Computed values

Sn3NbTh3Sb2 in P63/mcm
functional: r²SCAN
calculated Eg: 0.0 eV

LiPd4Cd3 in P4/mmm, no spin
functional: r²SCAN
density ρ: 10.00 g/cm^3
E_coh: 3.10 eV atom⁻¹
DOS(EF): 0.253 per eV per atom

Ag3VO4 in C2/c
functional: PBE
calculated Eg: 1.0 eV

Na3SbS4 in Cmc21
functional: PBE
density ρ: 2.75 g/cm^3
E_coh: 3.05 eV atom⁻¹

Be5CP2 in I-4m2
functional: diffusion Monte Carlo on cohesion (with LDA's fixed nodes)
DMC cohesive energy: 4.06 eV atom⁻¹

InBa2BS5 in Pmc21
functional: r²SCAN
cell volume per atom: 26 Å3/atom

LiV2O4 in C2/m
functional: r²SCAN
maximum local magnetic moment: 1.22 Bohr magnetons
net magnetization: 0.00 T
absolute spin polarisation at the Fermi level: 0.0 %
energy gain of the FM state over the most stable alternative spin configuration: -22 meV per magnetic atom

Ga2Te2Se in Cc
functional: PBE
ΔEf: -0.4 eV atom⁻¹

MnCuKF6 in I-4m2
functional: r²SCAN
density ρ: 3.63 g/cm^3
decomposition energy (negative if stable): 17 meV per atom
E_coh: 4.06 eV atom⁻¹
DOS(EF): 0.02 per eV per atom

W3Lu2O12 in R32
functional: r²SCAN
cell volume per atom: 21 Å3/atom

Gd3BSb in Pm-3m
functional: r²SCAN
calculated Eg: 0.0 eV

SrRh2Cu3 in P6/mmm
functional: r²SCAN
cell volume per atom: 16 Å3/atom